Computed values

Formula; Symmetry; Case; Theory; Remark; Result
orthorhombic RuSiTi; No. 62; +4.5% shear strain between [001] and [010]; PET-OMat-S (machine-learned potential); -; "energy relative to the unstrained cell 8.013 meV/atom; shear stress 3.891 GPa"
CdCl2; -; ultrathin sheet, +1% uniaxial strain in its plane, at right angles to a shortest lattice vector; DFT-PBEsol; -; "energy relative to the unstrained cell 0.179 meV/atom; uniaxial stress, positive in tension 0.271 N/m"
cubic Al3GaP4; No. 215; -1.5% uniaxial strain along [001]; PET-OMat-S (machine-learned potential); -; "energy relative to the unstrained cell 1.168 meV/atom; uniaxial stress, positive in tension -1.221 GPa"
rhombohedral Al2O3; No. 160; -3% biaxial strain in the (0001) plane, other dimensions held; PET-OMAD-S (machine-learned potential); -; "energy relative to the unstrained cell 34.30 meV/atom; mean in-plane stress, positive in tension -21.61 GPa"
hexagonal LuNi5; No. 191; -2.4% biaxial strain in the (11-20) plane; MACE-MPA-0 (machine-learned potential); -; "energy relative to the unstrained cell 14.76 meV/atom; mean in-plane stress, positive in tension -7.651 GPa"
hexagonal O3ScY; No. 194; +0.8% uniaxial strain along [1-100]; MACE-MPA-0 (machine-learned potential); -; "energy relative to the unstrained cell 0.412 meV/atom; uniaxial stress, positive in tension 1.204 GPa"
trigonal F12GaRb4V; No. 164; -1.5% uniaxial strain along [0001]; DFT-PBEsol; -; "energy relative to the unstrained cell 0.154 meV/atom; uniaxial stress, positive in tension -0.189 GPa"
alpha′-Ag3In; No. 221; +3% uniaxial strain along [001]; DFT-PBE; doubtful: the k-mesh, or the interpolation on it, may be too coarse; "energy relative to the unstrained cell -1.674 meV/atom; uniaxial stress, positive in tension 0.051 GPa"
pre-perovskite O3PbTi; No. 87; +1% biaxial strain in the (110) plane; SevenNet-0 (machine-learned potential); -; "energy relative to the unstrained cell 1.186 meV/atom; mean in-plane stress, positive in tension 1.218 GPa"
WMoSe4; Pmmn; -4.5% uniaxial strain along [001], other dimensions held; PBE+D3(BJ); -; "energy relative to the unstrained cell 26.79 meV/atom; uniaxial stress, positive in tension -10.15 GPa"
GaInSe2; -; ultrathin sheet, +2.25% biaxial strain in its plane; MACE-MPA-0 (machine-learned potential); -; "energy relative to the unstrained cell 7.902 meV/atom; mean in-plane stress, positive in tension 1.559 N/m"
monoclinic AlIn3N4; No. 6; +1.5% biaxial strain in the (100) plane; PET-OMat-S (machine-learned potential); -; "energy relative to the unstrained cell 5.332 meV/atom; mean in-plane stress, positive in tension 3.836 GPa"